First-principles data

- Ti8TaWCo6 [I4/mmm]: HSE D(E) averaged from about 0.4 eV below to about 0.4 eV above EF 0.700 states/eV per atom, mixing enthalpy with respect to P4/mmm Ti4WCo3 and P4/mmm Ti4TaCo3 13.60 meV/atom
- CsH2N [P21/m, No. 11], (110)-oriented surface, 9.6 Å film: r²SCAN ionization potential 2.89 eV